Simulation summary

clean Cu(111) surface, Hf(NO3)4 adsorbed on a full inhibitor layer of acetic acid (bound by AcOH → C2H3O2* + ½ H2; 6.7 per nm²), 1.48 nm² cell by r²SCAN+rVV10 (remark: the adsorbed precursor has a lower state, perhaps behind a barrier) → closest approach of the molecule's O to any inhibitor H atom 2.61 angstrom, Hf height of the precursor above the pristine layer's top heavy atom 3.9 angstrom, net Bader charge of the adsorbed molecule -0.32 e
clean Mo(110) surface, bis(acetylacetonato)dioxomolybdenum adsorbed on a full inhibitor layer of aniline (bound by aniline → C6H6N* + ½ H2; 2.6 per nm²), 1.54 nm² cell by r²SCAN+rVV10 → closest approach of the molecule's O to any inhibitor H atom 2.05 angstrom, Mo height of the precursor above the pristine layer's top heavy atom 3.0 angstrom, net Bader charge of the adsorbed molecule -0.35 e
bare TiN(100), MoOCl4 adsorbed on a full inhibitor layer of ethanol (bound by EtOH → C2H5O* + ½ H2; 6.7 per nm²), 1.78 nm² cell by r²SCAN+rVV10 (remark: the adsorbed precursor is ionized, so this holds only at about one per cell) → closest approach of the molecule's O to any inhibitor H atom 2.19 angstrom, Mo height of the precursor above the pristine layer's top heavy atom 2.6 angstrom, net Bader charge of the adsorbed molecule -0.84 e
clean Ru(0001) surface, RuO4 adsorbed on a full inhibitor layer of acetylacetone (enol) (bound by Hacac → C5H7O2* + ½ H2; 2.5 per nm²), 1.57 nm² cell by r²SCAN+rVV10 → closest approach of the molecule's O to any inhibitor H atom 2.15 angstrom, closest O···Ru contact, O of the molecule to Ru of the surface 1.96 angstrom, Ru height of the precursor above the pristine layer's top heavy atom -1.8 angstrom, net Bader charge of the adsorbed molecule -1.06 e
amorphous HfO$_{2}$ film surface with an areal OH density of 6.7/nm², tricarbonyl(trimethylenemethane)ruthenium adsorbed on a full inhibitor layer of butylphosphonic acid (bound by BuPO3H2 + OH* → PC4H10O3* + H2O; 3.3 per nm²), less one molecule per cell,, 1.19 nm² cell by r²SCAN+rVV10 (remark: one patch of a glass that a learned potential made) → closest approach of the molecule's O to any inhibitor H atom 1.99 angstrom, Ru height of the precursor above the pristine layer's top heavy atom -0.7 angstrom, net Bader charge of the adsorbed molecule 0.00 e
amorphous Si3N4 with 4.3 NH2 and 4.3 NH per nm², tricarbonyl(trimethylenemethane)ruthenium adsorbed on a full inhibitor layer of butyltrihydroxysilane (bound by Si(nBu)(OH)3 + NH2* → SiC4H11O3* + NH3; 3.4 per nm²), 1.16 nm² cell by r²SCAN+rVV10 (remark: one patch of a glass that a learned potential made; the slab has a lower form) → closest approach of the molecule's O to any inhibitor H atom 2.48 angstrom, Ru height of the precursor above the pristine layer's top heavy atom 1.6 angstrom, net Bader charge of the adsorbed molecule 0.00 e
methylated amorphous SiO2 (a model of SiOCH), with 2.8 Si-CH3 and 1.4 OH per nm², tricarbonyl(trimethylenemethane)ruthenium adsorbed on a full inhibitor layer of butyltrihydroxysilane (bound by Si(nBu)(OH)3 → SiC4H11O3* + H*; 2.8 per nm²), less one molecule per cell,, 1.45 nm² cell by r²SCAN+rVV10 (remark: one patch of a glass that a learned potential made; the slab may have a lower form) → closest approach of the molecule's O to any inhibitor H atom 2.15 angstrom, Ru height of the precursor above the pristine layer's top heavy atom -0.7 angstrom, net Bader charge of the adsorbed molecule 0.00 e
amorphous TiO$_{2}$ film surface with an areal OH density of 4.1/nm², MoO2Cl2 adsorbed on a full inhibitor layer of butylphosphonic acid (bound by BuPO3H2 + OH* → PC4H10O3* + H2O; 3.4 per nm²), less one molecule per cell,, 1.46 nm² cell by r²SCAN+rVV10 (remark: one patch of a glass that a learned potential made; the reference layer relaxed to a lower form) → closest approach of the molecule's O to any inhibitor H atom 1.68 angstrom, closest approach of the molecule's Mo to any inhibitor O atom 2.08 angstrom, Mo height of the precursor above the pristine layer's top heavy atom 1.4 angstrom, net Bader charge of the adsorbed molecule -0.13 e
amorphous Al$_{2}$O$_{3}$ film surface with an areal OH density of 7.2/nm², MoOF4 adsorbed on a full inhibitor layer of aniline (bound by aniline + OH* → C6H6N* + H2O; 4.5 per nm²), less one molecule per cell,, 1.11 nm² cell by r²SCAN+rVV10 (remark: one patch of a glass that a learned potential made; the adsorbed precursor has a lower state, perhaps behind a barrier; the slab has a lower form) → closest approach of the molecule's O to any inhibitor H atom 1.96 angstrom, closest F···Al contact, F of the molecule to Al of the surface 1.83 angstrom, Mo height of the precursor above the pristine layer's top heavy atom -1.4 angstrom, net Bader charge of the adsorbed molecule -0.73 e
clean W(110) surface, Hf(NO3)4 adsorbed on a full inhibitor layer of acetic acid (bound by AcOH → C2H3O2* + ½ H2; 7.4 per nm²), less one molecule per cell,, 1.48 nm² cell by r²SCAN+rVV10 (remark: the adsorbed precursor is ionized, so this holds only at about one per cell) → closest approach of the molecule's O to any inhibitor H atom 2.48 angstrom, Hf height of the precursor above the pristine layer's top heavy atom 3.9 angstrom, net Bader charge of the adsorbed molecule -0.56 e
clean Pt(111) surface, tricarbonyl(trimethylenemethane)ruthenium adsorbed on a full inhibitor layer of butanethiol (bound by BuSH → C4H9S* + ½ H2; 5.4 per nm²), 1.67 nm² cell by r²SCAN+rVV10 → closest approach of the molecule's O to any inhibitor H atom 2.62 angstrom, Ru height of the precursor above the pristine layer's top heavy atom 2.8 angstrom, net Bader charge of the adsorbed molecule -0.02 e